- a-InGaZnO$_4$ at a low density of 5.53 g/cm³, O atom (bonded to 1 In and 3 Zn; 3.35 Å from the defect) at an O vacancy holding two H (charge +2; as one H on metal and a hydroxyl; the missing O was bonded to 2 In and 1 Zn; nearest metals In at 2.1 Å, In at 2.1 Å, Zn at 2.6 Å, Zn at 3.6 Å and Zn at 3.6 Å): LAK on r2SCAN geometries (remark: such values missed their lab check; a learned potential made the glass; the sign means little, as η is near 1) ¹⁷O quadrupole coupling C_Q (eQV_zz/h) -2.55 MHz